{"compound": "MgHf2Au2", "space_group": "P4/mbm", "method": "r2SCAN meta-GGA", "N(E_F) including spin-orbit coupling [per eV per atom]": 0.52}
{"compound": "SnPt7Sb2", "space_group": "I4/mmm, #139", "method": "r2SCAN meta-GGA", "N(E_F) including spin-orbit coupling [per eV per atom]": 0.21}
{"compound": "Zn4AuHf5", "space_group": "P4/mmm, #123", "method": "r2SCAN meta-GGA", "N(E_F) including spin-orbit coupling [per eV per atom]": 0.50}
{"compound": "SrZrPt2", "space_group": "P4/mmm", "method": "r2SCAN meta-GGA", "N(E_F) including spin-orbit coupling [per eV per atom]": 0.54}
{"compound": "SnCuPtNi", "space_group": "Pmmm, #47", "method": "r2SCAN meta-GGA", "N(E_F) including spin-orbit coupling [per eV per atom]": 0.38}
{"compound": "Mg3Pt2Ga", "space_group": "Ibam", "method": "r2SCAN meta-GGA", "N(E_F) including spin-orbit coupling [per eV per atom]": 0.39}
{"compound": "LaAc3N4", "space_group": "Cmmm", "method": "r2SCAN meta-GGA", "N(E_F) including spin-orbit coupling [per eV per atom]": 0.07}
{"compound": "Ga2Pd9Ta", "space_group": "P4/mmm, #123", "method": "r2SCAN meta-GGA", "N(E_F) including spin-orbit coupling [per eV per atom]": 0.37}